Simulation summary

| compound | symmetry | theory | remark | formation energy [eV per atom] |
|---|---|---|---|---|
| tetragonal Ba$_2$PtSe | P4/mmm, #123 | PET-MAD-S 1.6 (machine-learned potential) | - | -1.55 |
| monoclinic In$_3$GaP$_3$As | Cm, #8 | MS-PBEl | doubtful: it includes the strain energy of another functional's geometry | -0.24 |
| CuPb2P3 | Imm2 | LAK | doubtful: it includes the strain energy of another functional's geometry | 0.13 |
| tetragonal SrAgSn$_3$ | I4mm, #107 | rSCAN | doubtful: it includes the strain energy of another functional's geometry | -0.32 |
| monoclinic MgHgO$_2$ | C2/c, #15 | r²SCAN | - | -1.66 |
| tetragonal Mo$_2$RhAl | P4/mmm, #123 | GGA-PBEsol | - | -0.25 |
| monoclinic PbCdSn$_2$Se$_4$ | P2/m, #10 | MACE-MPA-0 (machine-learned potential) | - | -0.47 |
| hexagonal Zr$_6$AgP$_2$ | P$\bar{6}$2m, #189 | rMS-RPBEl | doubtful: it includes the strain energy of another functional's geometry | -0.67 |